Crystal & Space group & System & Theory & Remark & Result \\
\hline
MoO(acac)2(OH) adsorbed on Mo(321) & - & acac: acetylacetonate & rev-vdW-DF2 & - & q$_{ads}$ (Bader) -3.67 e; ΔΦ$_{ads}$ at an area of 1.67 nm² per adsorbate -0.50 eV; maximum harmonic vibrational wavenumber of the adsorbate 3462 cm⁻¹ \\
MnCl$_2$ (bulk) & R-3m & etch reaction MnCl2(s) + CO(g) → MnCl2(CO)(g) & r2SCAN+rVV10 & - & energy change of the overall reaction per etched atom 1.90 eV \\
ligand-exchange pathway from NbF$_5$ + SiH(CH$_3$)$_3$ to NbHF$_4$ + SiF(CH$_3$)$_3$ in the gas phase & - & - & ωB97X-D3(BJ) & - & 298 K reaction entropy at 1 bar 10.5 J/(mol K); zero-point energy correction to the reaction enthalpy -0.7 kJ mol⁻¹ \\
interstitially incorporated C close to where the SiO$_2$ film meets the 4H-SiC(11-20) substrate & - & 0.9 Å into the 4H-SiC from interface 1, bonded to 1 C + 2 Si at charge +2, bonded to 1 C + 3 Si at charge -2, Fermi level at the VBM of 4H-SiC, against graphite & DFT-HSE06 & one site in one model; a lower state of another sort isn't counted; the defect moves or rebonds away from this site; not checked against measurements & defect formation energy in charge state 0 2.94 eV \\
wurtzite GaN with La on 16.7% of the cation sites & - & (0001) film at -1% biaxial strain, one quasi-random Ga40La8N48 cell & HSE06 on r2SCAN+rVV10 geometries & this method missed its lab check & theoretical bandgap energy (counting any defect levels) 2.54 eV \\
fourth transition state in the aqueous cleavage of the Si-N bond of Si(NH2)2F-NHSiH3 (a cluster model of silicon nitride) by HF & - & 2 further explicit waters, etchant at 1 mol/L, associative path; at this point: H transfer & B3LYP-D4/C-PCM & - & Si-N bond distance (bond to the leaving group) 1.957 angstrom; imag. freq. (abs. value) 924 cm⁻¹ \\
IGZO & P2/m, No. 10 & Zn$_{\mathrm{Ga}}$-Li$_{\mathrm{Zn}}$ associate, chemically ordered cations, lowest-energy relaxed structure in each charge state & HSEsol & the supercell may bias an open shell's anisotropy; not checked against measurements & change in formation energy per unit tensile biaxial strain in the (001) plane for charge state -1 with the Fermi level at the valence band maximum -39 meV/%; slope of defect formation energy vs. tensile strain, uniaxial stress along [100], charge -1, Fermi level at the valence band edge -5 meV/% \\
ZnO:Si (P6₃mc) with [Si] = 5.9×10²⁰ cm⁻³ (1.39% of Zn sites) & - & without spin-orbit coupling, periodic arrangement of neutral dopant atoms, undoped bulk r2SCAN cell dimensions & LAK on r2SCAN geometries & not checked against measurements & doped-to-undoped band velocity ratio at the Fermi surface, corrected for supercell band folding 1; spectral weight of the unfolded band at the Fermi surface 97 %; proportion of the band's wavefunction weight on Si sites at E = E$_F$ 0.3 %; projected weight of the undoped band on the atom to be replaced, at the Fermi surface 0.6 % \\
unsupported 6-cation-layer HfO$_2$ (100) slab cleaved from the antipolar Pbca phase & - & indexed with a = 10.0 Å, b = 5.2 Å, c = 5.0 Å, 1 × (O → 2 Cl) per 26 Å² surface cell on each side & LDA on r2SCAN+rVV10 geometries & not checked against measurements & surface energy per unit area (mean of both faces, relative to the crystal and free HCl and H2O at 0 K) 1.12 J m-2; total energy referenced to the monoclinic (P21/c) bulk crystal and isolated HCl and H$_2$O at T = 0 K 336.8 meV per cation; energy of the uncleaved crystal above the bulk monoclinic phase (space group P21/c) 28.9 meV per cation; reaction energy relative to the bare film per O replaced by 2 Cl, consuming HCl and releasing H$_2$O (negative if favorable) -1.711 eV; abs(E$_{vac}$(top face) − E$_{vac}$(bottom face)) 0.00 eV \\
Zr-N bond breaking at the oxidized surface of zirconium nitride (modeled by the cluster Zr(OH)$_3$-NHZr(OH)$_3$) by an aqueous F⁻ etchant & - & plus 3 explicit H2O, etchant conc. 1 M, route beginning with attachment of the incoming group to the metal & ωB97M-V/C-PCM//B3LYP-D4 & this method missed its lab check; the change with temperature is unreliable; the metal has fewer neighbors than in many solids, so may react far more easily than its film; the metal may hold too few waters; ωB97M-V's barriers on metals are below measured ones; forms with a further bridge, which can be much lower, were left out & log10 of the pseudo-first-order Eyring rate constant per bond in s⁻¹ at 80 °C and 1 mol/L etchant 2.8 \\
gas-phase dissociation Mo(C4H6) → Mo + 1,3-C4H6 & - & ligand: butadiene & r2SCAN-D4//ωB97X-D3(BJ) & not checked against measurements; a ground state's spin is unsure & 0 K bond dissociation energy 1.11 eV \\
SiCl$_4$ adsorbed on OH-terminated 4H-SiC(0001), with one OH on each top Si atom & - & molecular adsorption, coverage 1.02 nm⁻² & RPA@PBEsol//r2SCAN+rVV10 & not checked against measurements; an idealized termination & energy of adsorption, negative when adsorption is favorable -0.26 eV \\
clean Cu(111) vs. amorphous SiO$_2$ with 4.1 OH/nm² & - & initial uptake of HfCl4 after the inhibitor 1,2,4-triazole (100 Pa; a layer with a one-molecule gap in each cell wherever it stays), partial pressure of the precursor: 10 Pa & transition-state theory on optB88-vdW//r2SCAN+rVV10 (no better than guessing on published processes) & r2SCAN+rVV10 missed its lab check on sticking probabilities; first steps on ideal surfaces, not a film's selectivity; one patch of a glass that a learned potential made; the slab has a lower form; this approach missed its lab check on selectivity; uptake on Cu(111) may be too high & log10 of the Cu(111)/SiO$_2$ uptake rate ratio at 150 °C 0.0 \\
B2 HfRu & Pm-3m, No. 221 & crystal structure from r2SCAN & LAK + Boltzmann transport with a constant mean free path & the same calculation in r2SCAN missed its lab check & ordinary R$_H$ (295 K, B → 0) 4.82 ×10⁻¹⁰ m³/C \\
bare Ge(001)-2×1 surface & - & reaction PH3(g) → PH2* + H* (dissociative adsorption; PH2 goes to the Si atom and H to the Ge atom) at the two atoms of one dimer (bare Ge and bare Si), lateral cell area of 2.56 nm² & r2SCAN+rVV10 & not checked against measurements & precursor-state adsorption energy before reaction (negative = bound) -1.24 eV; E$_{rxn}$ (product vs. separated reactants) -1.87 eV \\
amorphous In-Ga-Zn oxide (In:Ga:Zn = 2:1:1) & - & O atom (bonded to 2 In and 1 Ga; 2.68 Å from the defect) at interstitial H (charge -1; as a hydroxyl; nearest metals Ga at 2.5 Å, Ga at 2.6 Å, In at 2.8 Å, Ga at 3.1 Å and Ga at 3.1 Å) & DFT-r2SCAN & such values missed their lab check; a learned potential made the glass; it may ionize in a larger cell; metals trap two of the electrons, and in HSE06 such forms are almost never as stable as charge +1; includes a lasting rearrangement of the glass & ¹⁷O quadrupole coupling constant (C_Q) 5.08 MHz; electric-field-gradient (EFG) asymmetry η 0.56 \\
C15 CaPd$_2$ & - & crystal structure from r2SCAN & HSE06 + Boltzmann transport with a constant mean free path & not checked against measurements & three-axis average of the transverse orbital MR at a field-mean free path product of 100 T nm 1.3 %; three-axis average of the transverse orbital MR at a field-mean free path product of 1000 T nm 53 %; longitudinal orbital MR (three-axis average, field × mean free path = 100 T nm) 0.56 %; longitudinal orbital MR (three-axis average, field × mean free path = 1000 T nm) 13 % \\
α-cristobalite SiO2(101) with 4.9 single silanols per nm² & - & band of the rock of CH3 bonded to C (the 2nd highest in wavenumber of 4 such; 4 modes per cell) at the reacting site after the step O-H* + Mo(NtBu)2(NMe2)2 → O-Mo(NtBu)2(NMe2)* + HNMe2, 1.6 nm² cell & rev-vdW-DF2 & such values missed their lab check in r2SCAN+rVV10; the product may have lower forms & intensity-weighted band centre (harmonic) 1009 cm⁻¹ \\
clean tungsten (110) surface & - & reaction Mo(C6H6)2 → Mo(C6H6)* + C6H6* at a full inhibitor layer of acetic acid (bound by AcOH → C2H3O2* + ½ H2; 7.4 per nm²), less one molecule per cell,, slab cell with a surface area of 1.48 nm² & optB88-vdW//r2SCAN+rVV10 & not checked against measurements; a lower path may exist; a surface atom is drawn up, over an unknown barrier; from a constrained structure, not a true saddle; the inhibitors move aside, over an unknown barrier & transition-state energy relative to the adsorbed state 8.38 eV \\
the gas-phase protolysis Ir(CH2CHCH2)(CO)3 + N2H4 → Ir(NH2NH)(CO)3 + CH3CHCH2 & - & - & PBE0-D3(BJ)//ωB97X-D3(BJ) & the same calculation in ωB97M-V missed its lab check on transition metals' reaction enthalpies & ΔH$_r$(T = 298 K) 27.5 kJ mol⁻¹ \\
the gas-phase ligand exchange Ir(acac)(cod) + Si2H6 → IrH(cod) + CH3C(O)CHC(CH3)OSiH2SiH3 & - & acac: acetylacetonate, cod: 1,5-cyclooctadiene & ωB97X-D3(BJ) & - & new Ir–H bond length in the first product 1.64 angstrom; Mayer bond order of the first product's new iridium–hydrogen bond 0.91; Hirshfeld partial charge on the Ir atom of the first product 0.16 e; d(Si–O) of the new bond in the second product 1.70 angstrom; Mayer bond order of the new Si-O bond in the second product 1.09; Si Hirshfeld charge (reaction site, product 2) 0.28 e \\
gas-phase silylation Ir(CH2CHCHCH2)Cp + SiH4 → Ir(CH2CHCHCH2)(SiH3) + CpH & - & - & r2SCAN-D4//ωB97X-D3(BJ) & not checked against measurements & ΔH$_r$(T = 298 K) 188.2 kJ mol⁻¹ \\
Mo(NH2)F6 adsorbed on Mo/N-terminated β-Mo2N(001) & - & - & rev-vdW-DF2 & this method missed its lab check & formation energy w.r.t. Mo(s) + HF(g) + NH$_3$(g) + H$_2$(g) -5.84 eV \\
B3-type AlN with Sb at 16.7% cation-site occupancy & - & unstressed, disorder represented by a single Al$_{40}$Sb$_8$N$_{48}$ quasirandom cell & r2SCAN+rVV10 & not checked against measurements & unit-cell edge length a 4.492 angstrom \\